As measured, PbTe (Fm-3m) has a band gap of 0.3 eV (298 K). rock salt PbTe (#225) was studied in B3LYP, where its calculated E_gap equals 1.76 eV.